DFT results

When P substituting for Si at the (114)[1-10] symmetric tilt grain boundary in C11b MoSi2 (substituting for Si 0.2 Å from the boundary plane, one solute atom per 0.81 nm²) is calculated with r2SCAN (remark: not checked against measurements), the segregation energy E_seg (zero: solute substituting in bulk MoSi2, negative: bound) is -0.21 eV.
We ran r2SCAN on Mn substituting for Mo at the coincidence interface of tetragonal MoSi2(110) with β-Si3N4(0001) (one solute atom per 0.53 nm², matched at 3:1 surface cells, rotated by 29.9°, Si3N4 strained by 3.1% and 2.8%) (remark: not checked against measurements; an idealized interface, with no sites tried inside the Si3N4) and found that its segregation energy at the most stable site, relative to a substitutional site in bulk MoSi2 (negative = favorable segregation) is -1.84 eV.
When Si on the Mo site at the tetragonal MoSi2(110)/O-terminated α-quartz SiO2(0001) coincidence interface (antisite substitution at the most compressed Mo site, one antisite atom every 1.59 nm², surface cells coinciding 9:7, rotation angle 19°, SiO2 strained 4.4%/4%) is calculated with r2SCAN (remark: not checked against measurements; an idealized interface, with no sites tried inside the SiO2; the partner has distorted), the segregation energy E_seg (zero: solute substituting in bulk MoSi2, negative: bound) is -2.51 eV.
We ran RPBE on Si substituting for Mo at the coincidence interface of tetragonal MoSi2(110) with Si-terminated 3C-SiC(111) (1 antisite/0.71 nm², 4:9 surface-cell match, twist angle 0.1°, strain in SiC of -2% and -2.3%) (remark: not checked against measurements; an idealized interface, with no sites tried inside the SiC) and found that its segregation energy at the most stable site, relative to a substitutional site in bulk MoSi2 (negative = favorable segregation) is -3.02 eV.
We ran PBEsol on B substituted for Si at the coincidence interface of tetragonal MoSi2(110) and the N-terminated wurtzite AlN(000-1) surface (0.71 nm² of interface per solute atom, surface cell ratio 4:9, relative rotation 0.1°, residual AlN strain -2.8% / -3.1%) (remark: not checked against measurements; an idealized interface, with no sites tried inside the AlN) and found that its segregation energy at the most stable site, relative to a substitutional site in bulk MoSi2 (negative = favorable segregation) is -0.55 eV.
We ran r2SCAN on Ru substituting for Si at the coincidence interface of tetragonal MoSi2(110) with Ti-terminated TiN(111) (substituting on the most open Si site, one solute atom per 0.71 nm², matched at 4:9 surface cells, rotated by 0.1°, TiN strained by 0.9% and 0.6%) (remark: not checked against measurements; an idealized interface, with no sites tried inside the TiN; may not be fully relaxed) and found that its segregation energy E_seg (zero: solute substituting in bulk MoSi2, negative: bound) is -2.62 eV.
We ran r2SCAN on aluminum on Mo sites in the tetragonal MoSi2(110) / Ta-terminated WC-type TaN(0001) coincidence interface (on the highest-compression Mo site, 1 solute per 0.71 nm², 4:9 surface-cell ratio, 0.1° in-plane rotation, TaN under 2.8% and 2.5% strain) (remark: not checked against measurements; an idealized interface, with no sites tried inside the TaN) and found that its segregation energy E_seg (zero: solute substituting in bulk MoSi2, negative: bound) is 0.13 eV.